Computed values

We ran r2SCAN with HSE06 band edges on interstitial H in MgAl2O4 [Cmcm] (in the growth that favours it most) (remark: further charges may be stable) and found that its defect formation energy at the valence band maximum (q = +1) is -1.69 eV and its defect formation energy at the valence band maximum (q = -1) is 8.94 eV. When Se on S's site in Cd4Se3S [Pmn21] (in the growth that favours it most) is calculated with r2SCAN+rVV10 with HSE06 band edges, the defect formation energy at the valence band maximum (q = 0) is -0.03 eV. We ran r2SCAN with HSE06 band edges on a La substitutional on Ca in CaSeO4 [I4_1/a, No. 88] (chemical potentials set by the host's decomposition products) and found that its defect formation energy at the valence band maximum (q = +1) is -2.60 eV and its defect formation energy at the valence band maximum (q = -1) is 5.86 eV. We ran r2SCAN with HSE06 band edges on the Ru vacancy in tetragonal Ru2Ge3 (Wyckoff site 2a, (x, y, z) = (0, 0, 0.25), atomic chemical potentials minimizing the defect formation energy) (remark: further charges may be stable) and found that its defect formation energy at the valence band maximum (q = +2) is 1.31 eV, its defect formation energy at the valence band maximum (q = 0) is 2.27 eV and its defect formation energy at the valence band maximum (q = -2) is 2.93 eV.